2H-phase MoTe₂ (P63/mmc) with 3.12% Nb-for-Mo substitution (dopant concentration 4.1×10²⁰ cm⁻³) (bulk layered structure, periodically repeated neutral impurities, r2SCAN+rVV10 lattice of the pure host, spin-orbit coupling not included) was studied in r2SCAN on r2SCAN+rVV10 geometries (remark: not checked against measurements), where its energy of the conduction valley at K relative to the band edge (undoped host) equals 0.139 eV, its change on doping in the energy of the conduction valley at K relative to the band edge equals 0.006 eV, its depth of the valence valley at K below the valence band edge (undoped host) equals 0.071 eV and its change on doping in the depth of the valence valley at K below the valence band edge equals -0.025 eV.
2H-MoTe₂:Nb (P63/mmc, 12.5% Mo-site substitution, [Nb] = 1.6×10²¹ cm⁻³) (bulk layered structure, periodically repeated neutral impurities, r2SCAN+rVV10 lattice of the pure host, spin-orbit coupling not included) was studied in HSE06 on r2SCAN+rVV10 geometries (remark: not checked against measurements), where its energy of the conduction valley at K relative to the band edge (undoped host) equals 0.175 eV, its change on doping in the energy of the conduction valley at K relative to the band edge equals 0.025 eV, its depth of the valence valley at K below the valence band edge (undoped host) equals 0.054 eV and its change on doping in the depth of the valence valley at K below the valence band edge equals -0.077 eV.